Computed values

| formula | system | method | remark | length of the C–Si bond at the defect center in a supercell of 64 lattice sites with single-k-point sampling [Å] | net spin magnetic moment [Bohr magnetons] |
|---|---|---|---|---|---|
| B3 AlAs | Si_Al-C_As pair, defect charge 0, point group C3v | r2SCAN | further local modes may be missing | 1.916 | 0 |